[r²SCAN] LaYNi₂Ga₂ (P-3m1): V/N = 19.9 Å3/atom
[r²SCAN] Y₃PtAg₂ (P-3m1): V/N = 22.7 Å3/atom
[r²SCAN+U] Cu3Co(OH)6Cl2 (C2/m): V/N = 10.5 Å3/atom
[r²SCAN+rVV10] RbAcSn2Cl8 (P-1): V/N = 28.2 Å3/atom
[r²SCAN] SrCa₅Ag₆ (P2/m): V/N = 25.8 Å3/atom
[r²SCAN] CuPaBO₅ (C2/c): V/N = 10.9 Å3/atom
[r²SCAN] SrPd(PO4)2 (C2/c): V/N = 12.7 Å3/atom
[r²SCAN] HfCoZn₁₁ (C2/m): V/N = 14.1 Å3/atom
[r²SCAN+rVV10] Cs3Tl2I3Br2 (I4/mmm): V/N = 54.0 Å3/atom
[r²SCAN] Ca3Mg2Pt3In (Amm2): V/N = 21.8 Å3/atom
[r²SCAN] Y3Mg3RhGa2 (P-62m): V/N = 22.0 Å3/atom
[r²SCAN] RbKPdH₂ (I4mm): V/N = 22.2 Å3/atom